Calculated properties

Crystal, System, Functional, Remark, Result
a-SiO2 with 4.1 surface OH sites per nm², "band of the bend of CH bonded to two C and Hf (mixed with the C-C stretch of CH bonded to two C and Hf; the highest in wavenumber of 6 such; 2 modes per cell) at the reacting site after the step O-H* + (O)2Hf(C5H5)(NMe2)* → (O)3Hf(C5H5)* + HNMe2 (earlier: HfCp(NMe2)3 binds at O-H and loses NMe2 as HNMe2, then the grafted group loses NMe2 as HNMe2 to another O-H), computational cell 1.5 nm² in area", r2SCAN+rVV10, "not checked against measurements; one small patch, and a learned potential made the glass; the product may have lower forms", surface-normal component of the infrared intensity per cell 0.1 km/mol
"NH2/NH-terminated β-Si3N4(0001) (6.0 NH2 nm⁻², 6.0 NH nm⁻²)", "band of the bend of NH bonded to two Si (2 modes per cell) at the reacting site before the step Mo(CO)6 → Mo(CO)5* + CO, computational cell 1.5 nm² in area", GGA-PBEsol, "not checked against measurements; rough, from few k-points", IR intensity per cell summed over both in-plane directions 440 km/mol